Computed values

With r²SCAN, we obtain for Sr2ThIr8PbGe6Si2 [P4mm] a modulus of rigidity of 63 GPa and an elastic modulus of 163 GPa.